Simulation summary

Formula, Space group, Case, Theory, Result
AlLiPd2, I4/mmm, (301) slab, r2SCAN, electron work function 3.91 eV
Au2O5PtZr, Pm, -, r2SCAN, largest local moment 0.13 μB; magnetic polarization J 0.00 T; magnitude of the spin polarisation of the Fermi-level density of states 24 %; ferromagnetic stabilization energy relative to the lowest competing magnetic order 21 meV per magnetic atom
O5ScTi2, Cc, -, r²SCAN+U, altermagnetic (AM) stabilisation energy ΔE = min(E_non-AM) − min(EAM) -11.2 meV per magnetic atom
FeO3V, R32, start: HSE06, G0W0 from HSE06, Eg (G0W0/HSE06) 1.43 eV; G0W0/HSE06 lowest spin-allowed direct bandgap 1.61 eV; spin splitting of the conduction band edge (HSE06+G0W0) 1.66 eV; valence band edge spin splitting (HSE06+G0W0) 1.86 eV